## Pt4VMnTa2 [Cmmm]
DFT-PBEsol results
lowest zone-center optical phonon frequency (negative if imaginary): 92.18 1/cm

## Ca2HgPb [Fm-3m], on the lattice of Ca2HgGe
DFT-r2SCAN results
calculated band gap: 0.00 eV